Ba-Zn-Al compound BaZn9Al2 [I41/amd] / r²SCAN / Ba 5p PDOS per atom integrated over occupied states: 6.0 / centroid of the occupied Ba 5p PDOS (EF = 0): -13.52 eV / Zn 3d PDOS per atom integrated over occupied states: 10 / centroid of the occupied Zn 3d PDOS (EF = 0): -7.84 eV / Al 3p PDOS per atom integrated over occupied states: 3.6 / centroid of the occupied Al 3p PDOS (EF = 0): -3.72 eV